Simulation summary

Rh (Fm-3m), free-standing 0.44 nm diameter [110] nanowire, 3-atom repeat unit
functional: RPBE on rescaled r²SCAN geometries
remark: the relaxation wasn't fully converged
largest local magnetic moment on any atom: 1.00 μ_B
minimum local magnetic moment (negative if antiparallel to the largest): 0.65 μ_B
net total of the atom-resolved magnetic moments (3-atom cell): 2.30 μ_B

Si (Fd-3m), cleavage through a sheet of Be on Si sites in the (111) plane, 1 Be per 4 primitive in-plane unit cells (planar density 1.95 × 10¹⁴ cm⁻²), electrically neutral cell, fracture plane between layers initially 2.36 Å apart
functional: r2SCAN
maximum atomic moment m_max at a rigid cleavage opening of 1.4 Å: 0.18 μ_B
maximum atomic moment m_max at a rigid cleavage opening of 2.2 Å: 0.24 μ_B
maximum local magnetic moment at large rigid separation: 0.26 μ_B

CW (P-6m2), free-standing 1.33 nm diameter [0001] nanowire, 38 atoms per unit cell, composition W19C19
functional: r2SCAN
remark: partly reconstructed from the ideal cut; magnetic here, unlike the bulk, perhaps spuriously; functionals differ widely on its moments
largest local magnetic moment on any atom: 0.31 μ_B
minimum local magnetic moment (negative if antiparallel to the largest): -0.04 μ_B
net total of the atom-resolved magnetic moments (38-atom cell): 1.11 μ_B

Si2Ti (Fddd), free-standing 0.95 nm diameter [100] nanowire, a shortest and c longest, Ti8Si16 per period, 24 atoms in total
functional: PBEsol on rescaled r²SCAN geometries
remark: partly reconstructed from the ideal cut; functionals differ widely on its moments; its moments gain little, and may vanish with more k-points
largest local magnetic moment on any atom: 0.00 μ_B

Co (P63/mmc), free-standing 0.85 nm diameter [0001] nanowire, 22-atom repeat unit
functional: RPBE on rescaled PBEsol geometries
largest local magnetic moment on any atom: 1.94 μ_B
minimum local magnetic moment (negative if antiparallel to the largest): 1.70 μ_B
net total of the atom-resolved magnetic moments (22-atom cell): 40.24 μ_B

RuSi (Pm-3m), free-standing 0.43 nm diameter [111] nanowire, 6 atoms per unit cell, composition Ru3Si3
functional: r2SCAN
remark: magnetic here, unlike the bulk, perhaps spuriously
largest local magnetic moment on any atom: 0.60 μ_B
minimum local magnetic moment (negative if antiparallel to the largest): -0.04 μ_B
net total of the atom-resolved magnetic moments (6-atom cell): 1.68 μ_B

Mo3Si (Pm-3n), free-standing 0.43 nm thick (100) film, 3 atomic layers thick, with two Mo/Si-terminated surfaces
functional: r2SCAN
remark: magnetic here, unlike the bulk, perhaps spuriously
largest local magnetic moment on any atom: 0.25 μ_B
minimum local magnetic moment (negative if antiparallel to the largest): -0.10 μ_B
net total of the atom-resolved magnetic moments (7-atom cell): 0.88 μ_B

NTa (P-6m2), free-standing 0.44 nm diameter [0001] nanowire, 4 atoms per unit cell, composition Ta2N2
functional: RPBE on rescaled r²SCAN geometries
largest local magnetic moment on any atom: 0.45 μ_B
minimum local magnetic moment (negative if antiparallel to the largest): -0.19 μ_B
net total of the atom-resolved magnetic moments (4-atom cell): 0.27 μ_B

Si2W (I4/mmm), free-standing 0.58 nm diameter [110] nanowire, 9 atoms per unit cell, composition W3Si6
functional: PBEsol on rescaled r²SCAN geometries
remark: partly reconstructed from the ideal cut
largest local magnetic moment on any atom: 0.22 μ_B
minimum local magnetic moment (negative if antiparallel to the largest): 0.00 μ_B
net total of the atom-resolved magnetic moments (9-atom cell): 0.57 μ_B

CoSi (P213), free-standing 1.1 nm thick (100) film, 20 atomic layers, both faces Co/Si-terminated and cut 1.32 Å above the next Co/Si layer
functional: r2SCAN
remark: magnetic here, unlike the bulk, perhaps spuriously; functionals differ widely on its moments
largest local magnetic moment on any atom: 1.33 μ_B
minimum local magnetic moment (negative if antiparallel to the largest): -1.19 μ_B
net total of the atom-resolved magnetic moments (20-atom cell): 0.65 μ_B

Nb (Im-3m), free-standing 0.57 nm diameter [111] nanowire, 4 atoms per repeat
functional: r2SCAN
remark: magnetic here, unlike the bulk, perhaps spuriously
largest local magnetic moment on any atom: 0.24 μ_B
minimum local magnetic moment (negative if antiparallel to the largest): 0.23 μ_B
net total of the atom-resolved magnetic moments (4-atom cell): 0.94 μ_B

Al3Ti (I4/mmm), free-standing 1.14 nm thick (112) film, D022 structure, 5 atomic layers
functional: RPBE on rescaled r²SCAN geometries
remark: functionals differ widely on its moments
largest local magnetic moment on any atom: 0.00 μ_B

Ta (Im-3m), free-standing 0.79 nm diameter [100] nanowire, 9 atoms per repeat
functional: PBEsol on rescaled r²SCAN geometries
remark: functionals differ widely on its moments; its moments gain little, and may vanish with more k-points
largest local magnetic moment on any atom: 0.00 μ_B

AlRu (Pm-3m), free-standing 2.95 nm thick (110) film, thickness of 14 atomic planes
functional: r2SCAN
remark: magnetic here, unlike the bulk, perhaps spuriously; functionals differ widely on its moments
largest local magnetic moment on any atom: 0.34 μ_B
minimum local magnetic moment (negative if antiparallel to the largest): -0.02 μ_B
net total of the atom-resolved magnetic moments (28-atom cell): 0.76 μ_B

AlCo (Pm-3m), free-standing 0.71 nm thick (100) film, 5-atomic-layer slab with two Al-terminated surfaces
functional: PBEsol
largest local magnetic moment on any atom: 0.45 μ_B
minimum local magnetic moment (negative if antiparallel to the largest): -0.01 μ_B
net total of the atom-resolved magnetic moments (5-atom cell): 0.91 μ_B

Os (P63/mmc), free-standing 1.16 nm diameter [10-10] nanowire, 36-atom repeat unit
functional: r2SCAN
remark: magnetic here, unlike the bulk, perhaps spuriously; functionals differ widely on its moments
largest local magnetic moment on any atom: 0.68 μ_B
minimum local magnetic moment (negative if antiparallel to the largest): -0.05 μ_B
net total of the atom-resolved magnetic moments (36-atom cell): 4.84 μ_B

MoSi2 (I4/mmm), free-standing 1.26 nm diameter [110] nanowire, 42 atoms per unit cell, composition Mo14Si28
functional: PBEsol on rescaled r²SCAN geometries
remark: functionals differ widely on its moments; its moments gain little, and may vanish with more k-points
largest local magnetic moment on any atom: 0.35 μ_B
minimum local magnetic moment (negative if antiparallel to the largest): -0.01 μ_B
net total of the atom-resolved magnetic moments (42-atom cell): 0.82 μ_B

N4Si3 (P63/m), cleavage through a sheet of interstitial H in the (10-10) plane, isostructural with β-Si3N4, 1 hydrogen per primitive planar cell (4.53 per nm²), uncharged cell, split between atomic planes separated by 1.24 Å to expose silicon on each side
functional: r2SCAN
maximum atomic moment m_max at a rigid cleavage opening of 0.25 Å: 0.12 μ_B
maximum atomic moment m_max at a rigid cleavage opening of 0.4 Å: 0.10 μ_B
maximum atomic moment m_max at a rigid cleavage opening of 0.45 Å: 0.10 μ_B
maximum atomic moment m_max at a rigid cleavage opening of 0.65 Å: 0.10 μ_B
maximum atomic moment m_max at a rigid cleavage opening of 0.9 Å: 0.17 μ_B
maximum atomic moment m_max at a rigid cleavage opening of 1.4 Å: 0.40 μ_B

NTi (Fm-3m), free-standing 0.57 nm diameter [110] nanowire, 8 atoms per unit cell, composition Ti4N4
functional: RPBE on rescaled r²SCAN geometries
largest local magnetic moment on any atom: 0.60 μ_B
minimum local magnetic moment (negative if antiparallel to the largest): -0.60 μ_B
net total of the atom-resolved magnetic moments (8-atom cell): 0.00 μ_B

Mo (Im-3m), free-standing 0.63 nm thick (100) film, 4 atomic layers
functional: r2SCAN
remark: magnetic here, unlike the bulk, perhaps spuriously; functionals differ widely on its moments
largest local magnetic moment on any atom: 0.38 μ_B
minimum local magnetic moment (negative if antiparallel to the largest): -0.10 μ_B
net total of the atom-resolved magnetic moments (4-atom cell): 0.56 μ_B

NbP (I41md), free-standing 1.25 nm diameter [110] nanowire, 36 atoms per unit cell, composition Nb18P18
functional: PBEsol on rescaled r²SCAN geometries
remark: partly reconstructed from the ideal cut; functionals differ widely on its moments; its moments gain little, and may vanish with more k-points
largest local magnetic moment on any atom: 0.00 μ_B

SiTi (Pnma), free-standing 0.45 nm diameter [010] nanowire, 4 atoms per unit cell, composition Ti2Si2
functional: r2SCAN
remark: a lower magnetic state may have been missed; magnetic here, unlike the bulk, perhaps spuriously
largest local magnetic moment on any atom: 1.24 μ_B
minimum local magnetic moment (negative if antiparallel to the largest): -0.02 μ_B
net total of the atom-resolved magnetic moments (4-atom cell): 2.44 μ_B

AlNi (Pm-3m), free-standing 1.15 nm diameter [110] nanowire, 36 atoms per unit cell, composition Al18Ni18
functional: r2SCAN
remark: magnetic here, unlike the bulk, perhaps spuriously; functionals differ widely on its moments; its moments gain little, and may vanish with more k-points
largest local magnetic moment on any atom: 0.22 μ_B
minimum local magnetic moment (negative if antiparallel to the largest): 0.00 μ_B
net total of the atom-resolved magnetic moments (36-atom cell): 0.47 μ_B

Ru (P63/mmc), free-standing 0.7 nm thick (10-10) film, 6 atomic planes, Ru termination top and bottom with bulk-truncated d12 = 0.78 Å, ordered F adsorption on the top side, coverage 8.7 atoms/nm²
functional: RPBE on rescaled r²SCAN geometries
remark: functionals differ widely on its moments
largest local magnetic moment on any atom: 0.21 μ_B
minimum local magnetic moment (negative if antiparallel to the largest): -0.01 μ_B
net total of the atom-resolved magnetic moments (7-atom cell): 0.28 μ_B

Al3Sc (Pm-3m), free-standing 0.78 nm diameter [111] nanowire, 20 atoms per unit cell, composition Al15Sc5
functional: r2SCAN
remark: magnetic here, unlike the bulk, perhaps spuriously; another spin state competes
largest local magnetic moment on any atom: 0.03 μ_B
minimum local magnetic moment (negative if antiparallel to the largest): 0.00 μ_B
net total of the atom-resolved magnetic moments (20-atom cell): 0.07 μ_B

C (Fd-3m), cleavage through a sheet of interstitial H in the (111) plane, 1 H per primitive in-plane unit cell (planar density 18.24 × 10¹⁴ cm⁻²), electrically neutral cell, fracture plane between layers originally 1.54 Å apart
functional: r2SCAN
remark: the electronic state may change as the cut opens; the guests by themselves already part the crystal
maximum local magnetic moment at large rigid separation: 0.52 μ_B

AlN (P63mc), cleavage on the (01-12) plane, wurtzite structure, a corrugated cut whose sides interlock by 0.61 Å, with N outermost on both sides
functional: r2SCAN
remark: may depend on the slab's thickness; this cut was chosen for its relaxed work, and a flat one may break fewer bonds
maximum local magnetic moment at large rigid separation: 0.83 μ_B

Ru2Si (Pnma), free-standing 0.43 nm diameter [100] nanowire, 6 atoms per unit cell, composition Ru4Si2
functional: RPBE on rescaled r²SCAN geometries
largest local magnetic moment on any atom: 1.06 μ_B
minimum local magnetic moment (negative if antiparallel to the largest): -0.02 μ_B
net total of the atom-resolved magnetic moments (6-atom cell): 2.42 μ_B

Pt (Fm-3m), free-standing 0.86 nm diameter [100] nanowire, 15 atoms per repeat
functional: r²SCAN on rescaled PBEsol geometries
largest local magnetic moment on any atom: 0.34 μ_B
minimum local magnetic moment (negative if antiparallel to the largest): 0.04 μ_B
net total of the atom-resolved magnetic moments (15-atom cell): 2.62 μ_B

PTa (I41md), free-standing 1.14 nm thick (001) film, asymmetric slab of 8 atomic layers, Ta-terminated top surface
functional: r2SCAN
remark: magnetic here, unlike the bulk, perhaps spuriously; functionals differ widely on its moments
largest local magnetic moment on any atom: 0.76 μ_B
minimum local magnetic moment (negative if antiparallel to the largest): -0.04 μ_B
net total of the atom-resolved magnetic moments (8-atom cell): 0.81 μ_B

Ir (Fm-3m), free-standing 1.11 nm thick (111) film, thickness of 5 atomic planes
functional: PBEsol on rescaled r²SCAN geometries
largest local magnetic moment on any atom: 0.00 μ_B